| Compound | Case | Theory | Remark | Result |
|---|---|---|---|---|
| bare (-111) surface of monoclinic HfO2 | gain peak (mostly the antisymmetric C-H stretch of CH3 bonded to Si) in the infrared difference spectrum (after less before, reacting groups only, field normal to the surface, 20 cm-1 line width) of the step SiMe2(NMe2)2 → SiMe2(NMe2)* + NMe2*, 1.3 nm² cell | r²SCAN+rVV10 | such values missed their lab check in r2SCAN+rVV10; the product may have lower forms | harmonic wavenumber 3101 cm-1 |
| C on Si's site near the interface of nitrided SiO2 on the polar faces of 4H-SiC | 3.2 Å into the 4H-SiC from interface 1, the Si face, (0001), of 4H-SiC against nitrided SiO2, at a site bonded to 4 C | HISS | one site in one model; the same calculation in HSE06 missed its lab check | effective correlation energy U (charge 0) 2.18 eV |
| amorphous multicomponent oxide with In, Ga and Zn cations in a mole ratio of 5:1:3 | Zn atom (bonded to 4 O at 1.93 to 2.03 Å), defect-free, quenched sample 6 | LAK on r²SCAN geometries | such values missed their lab check; a learned potential made the glass | quadrupole coupling C_Q of ⁶⁷Zn -13.7 MHz |
| NiCp(NO) adsorbed on Al/Ni-terminated NiAl(110) precovered with 4.3 C2H5 per nm² | 0.94 nm² cell | optB88-vdW//rev-vdW-DF2 | the same calculation in rev-vdW-DF2 missed its lab check on clean surfaces; the layer rearranges into a higher form than its reference, and a lower one may exist | adsorption energy (negative if bound) -1.65 eV; change in adsorption energy from the clean surface (positive if weaker) 0.59 eV |